diamond cubic Si (space group Fd-3m), N on Si's site next to Te on Si's site, charge +1, C3v symmetry, local vibrational mode: the only one, 2-fold degenerate | PBEsol at r²SCAN's lattice | harmonic vibrational frequency (64-site supercell, single k-point) 684 cm^-1
amorphous SiO2 with 4.1 OH per nm², band of the skeletal bend at Si bonded to C and three O (the higher in wavenumber of 2 such; one mode per cell) at the reacting site after the step O-H* + SiPh(OMe)3 → O-SiPh(OMe)2* + MeOH, 1.5 nm² cell | r²SCAN+rVV10 (remark: such values missed their lab check in r2SCAN+rVV10; one small patch, and a learned potential made the glass; the product may have lower forms; less sure, as it couples to atoms that were held) | wave number (harmonic) 770 cm^-1